First-principles data

[DFT-PBEsol] tetragonal Ag4LiBr5 (I4/m): frequency of the lowest Γ-point optical mode (negative values denote imaginary frequencies) = 34.88 cm⁻¹
[DFT-PBEsol] B20 RuGe (P213), +0.5% uniaxial strain along [110]: frequency of the lowest Γ-point optical mode (negative values denote imaginary frequencies) = 117.1 cm⁻¹
[DFT-PBEsol] monoclinic TiZr2HfO8 (Pm), +3% (001) biaxial strain: frequency of the lowest Γ-point optical mode (negative values denote imaginary frequencies) = -156.3 cm⁻¹, mean high-frequency relative permittivity = 3.414, directionally averaged long-wavelength refractive index = 1.848
[DFT-PBEsol] monoclinic SnSrS2 (Cm): frequency of the lowest Γ-point optical mode (negative values denote imaginary frequencies) = -33.56 cm⁻¹
[MACE-MPA-0 (machine-learned potential)] tetragonal SnAl3Co4 (P4/mmm): frequency of the lowest Γ-point optical mode (negative values denote imaginary frequencies) = 95.37 cm⁻¹
[rVV10] rhombohedral vanadium(IV) selenide (VSe2) (R-3m): frequency of the lowest Γ-point optical mode (negative values denote imaginary frequencies) = 133.0 cm⁻¹
[GFN1-xTB (tight binding)] rhombohedral GeBi2Te4 (R-3m), uniaxial strain ∥ [1-100]: +1.5%, transverse dimensions constant: frequency of the lowest Γ-point optical mode (negative values denote imaginary frequencies) = -151.8 cm⁻¹
[DFT-PBEsol] monoclinic Cd2Cs2SPo2 (C2/m), [001] axis strained uniaxially by +1%: frequency of the lowest Γ-point optical mode (negative values denote imaginary frequencies) = 30.04 cm⁻¹
[DFT-PBEsol] CsRbV2N4 (F-43m), +2% uniaxial strain along [110]: frequency of the lowest Γ-point optical mode (negative values denote imaginary frequencies) = 19.06 cm⁻¹
[DFT-PBEsol] hexagonal CoRu2 (P6_3/mmc): frequency of the lowest Γ-point optical mode (negative values denote imaginary frequencies) = 90.66 cm⁻¹
[DFT-r2SCAN] ZrMoNiSi3 (Amm2): frequency of the lowest Γ-point optical mode (negative values denote imaginary frequencies) = 142.0 cm⁻¹
[DFT-r2SCAN] MgCd4O5 (I4/m), -2% biaxial strain in the (100) plane: frequency of the lowest Γ-point optical mode (negative values denote imaginary frequencies) = 105.2 cm⁻¹